Calculated properties

According to GGA-PBEsol, Cu (fcc) sigma-9 (221)[1-10] symmetric tilt boundary containing O (1 solute atom per 0.77 nm²) (remark: the same calculation in r2SCAN missed its lab check) has an E_seg,min (from a bulk Cu interstitial site, negative if bound) of -0.98 eV.